Calculated properties

crystal & case & method & remark & result \\
\hline
gas-phase protolysis TaH2Cp2F + HF → TaHCp2F2 + H2 & - & ωB97M-V//ωB97X-D3(BJ) & this method missed its lab check on activation energies & enthalpic barrier at 298 K from infinitely separated reactants along the singlet reaction path 47.7 kJ/mol \\
gas-phase protolytic release of cyclopentadiene from CpRh(butadiene) by HCl, leaving Rh(CH$_2$CHCHCH$_2$)Cl & - & r2SCAN-D4//ωB97X-D3(BJ) & the same calculation in ωB97M-V missed its lab check on activation energies; the saddle lies below the separated products; part of the path wasn't followed, so the barrier may be higher & enthalpic barrier at 298 K from infinitely separated reactants along the singlet reaction path 80.8 kJ/mol \\
gas-phase abstraction reaction of B(CH$_3$)$_3$ with NH$_2$ to give B(CH$_2$)(CH$_3$)$_2$ and NH$_3$ & - & r2SCAN-D4//ωB97X-D3(BJ) & the same calculation in ωB97M-V missed its lab check on activation energies & 298 K activation enthalpy for the doublet channel measured from the separated-reactant asymptote 2.4 kJ/mol \\
the gas-phase insertion Si(CH3)4 + SiF2 → CH3Si(CH3)2SiF2CH3 & - & CCSD(T)//ωB97X-D3(BJ) & the same calculation in ωB97M-V missed its lab check on activation energies & enthalpic barrier at 298 K from infinitely separated reactants along the singlet reaction path 139.7 kJ/mol \\
HfI$_4$ + SiH$_2$Cl$_2$ → Hf(SiHCl$_2$)I$_3$ + HI (silylation, gas phase) & - & PBE0-D3(BJ)//ωB97X-D3(BJ) & not checked against measurements; the saddle lies below the separated products & enthalpic barrier at 298 K from infinitely separated reactants along the singlet reaction path 158.6 kJ/mol \\
the gas-phase protolysis SiCl4 + CH3SH → SiCl3SCH3 + HCl & - & ωB97M-V//ωB97X-D3(BJ) & this method missed its lab check on activation energies & enthalpic barrier at 298 K from infinitely separated reactants along the singlet reaction path 130.4 kJ/mol \\
gas-phase reaction Ru(dmpd)2 + SiH(NH2)3 → RuH(dmpd) + Si(NH2)3(CH(C(CH2)(CH3))2) & second reactant: a molecular model of a hydride on nitride; surface modeled: silicon nitride; dmpd: 2,4-dimethylpentadienyl & r2SCAN-D4//ωB97X-D3(BJ) & not checked against measurements; the saddle lies below the separated products; another of the model's groups binds in the highest saddle, which may lie too low & enthalpic barrier at 298 K from infinitely separated reactants along the singlet reaction path 158.0 kJ/mol \\
the gas-phase protolysis Zr(CH3O)2Cl2 + CH3OH → Zr(CH3O)3Cl + HCl & - & r2SCAN-D4//ωB97X-D3(BJ) & the same calculation in ωB97M-V missed its lab check on activation energies; the saddle lies below the separated products & enthalpic barrier at 298 K from infinitely separated reactants along the singlet reaction path 1.4 kJ/mol \\
gas-phase abstraction Ru(cymene)(tmm) + F → Ru(cyclo[C(C(CH3)2)CHCHC(CH3)CHCH])(tmm) + HF & cymene: p-cymene, tmm: trimethylenemethane & PW6B95-D3(BJ)//ωB97X-D3(BJ) & the same calculation in ωB97M-V missed its lab check on activation energies & 298 K activation enthalpy for the doublet channel measured from the separated-reactant asymptote -159.0 kJ/mol \\
gas-phase protolysis Nb(N(CH3)2)5 + CH3CH(CH3)OH → Nb(CH3CH(CH3)O)(N(CH3)2)4 + HN(CH3)2 & - & PBE0-D3(BJ)//ωB97X-D3(BJ) & the same calculation in ωB97M-V missed its lab check on activation energies & enthalpic barrier at 298 K from infinitely separated reactants along the singlet reaction path -14.0 kJ/mol \\
gas-phase protolysis Pt(MeCp)(CH3)3 + CH3C(O)OH → Pt(CH3C(O)O)(MeCp)(CH3)2 + CH4 & - & PBE0-D3(BJ)//ωB97X-D3(BJ) & the same calculation in ωB97M-V missed its lab check on activation energies & enthalpic barrier at 298 K from infinitely separated reactants along the singlet reaction path 108.0 kJ/mol \\
gas-phase ligand-exchange reaction WF$_6$ + In(CH$_3$)$_3$ → W(CH$_3$)F$_5$ + In(CH$_3$)$_2$F & - & r2SCAN-D4//ωB97X-D3(BJ) (ωB97X-V for some structures) & not checked against measurements; the saddle lies below the separated products & enthalpic barrier at 298 K from infinitely separated reactants along the singlet reaction path 40.2 kJ/mol \\
gas-phase protolysis Ni(CH2CHCH2)Cp + CH3C(O)OH → Ni(CH3C(O)O)Cp + CH3CHCH2 & - & PBE0-D3(BJ)//ωB97X-D3(BJ) & the same calculation in ωB97M-V missed its lab check on activation energies; spin-contaminated; part of the path wasn't followed, so the barrier may be higher & enthalpic barrier at 298 K from infinitely separated reactants along the singlet reaction path 57.8 kJ/mol \\
PtCl2(CO) + HF → PtHCl2F(CO) (gas phase, oxidative addition) & - & ωB97M-V//ωB97X-D3(BJ) & this method missed its lab check on activation energies & enthalpic barrier at 298 K from infinitely separated reactants along the singlet reaction path 112.8 kJ/mol \\
gas-phase Rh(C$_2$H$_4$)(acac) + H$_2$S oxidative addition yielding RhH(C$_2$H$_4$)(acac)(SH) & acac: acetylacetonate & r2SCAN-D4//ωB97X-D3(BJ) & the same calculation in ωB97M-V missed its lab check on activation energies & enthalpic barrier at 298 K from infinitely separated reactants along the singlet reaction path -132.5 kJ/mol \\
gas-phase protolytic ligand exchange between RhCl3 and (CH3)3CNH2 forming Rh((CH3)3CNH)Cl2 and HCl & - & ωB97M-V//ωB97X-D3(BJ) & this method missed its lab check on activation energies; the saddle lies below the separated products; a ground state's spin is unsure & enthalpic barrier at 298 K from infinitely separated reactants along the singlet reaction path -32.7 kJ/mol \\
protonolysis reaction TaBr$_2$I$_3$(g) + HI(g) → TaBrI$_4$(g) + HBr(g) & - & r2SCAN-D4//ωB97X-D3(BJ) & the same calculation in ωB97M-V missed its lab check on activation energies & enthalpic barrier at 298 K from infinitely separated reactants along the singlet reaction path 20.8 kJ/mol \\
the gas-phase protolysis WOF4 + (CH3)3CNH2 → WO((CH3)3CNH)F3 + HF & - & PW6B95-D3(BJ)//ωB97X-D3(BJ) & the same calculation in ωB97M-V missed its lab check on activation energies & enthalpic barrier at 298 K from infinitely separated reactants along the singlet reaction path 18.6 kJ/mol \\
gas-phase abstraction Rh(MeCp)(chd) + NH2 → Rh(cyclo[CH2CHCHCHCHCH])(MeCp) + NH3 & chd: 1,3-cyclohexadiene & ωB97M-V//ωB97X-D3(BJ) & this method missed its lab check on activation energies & 298 K activation enthalpy for the doublet channel measured from the separated-reactant asymptote -3.5 kJ/mol \\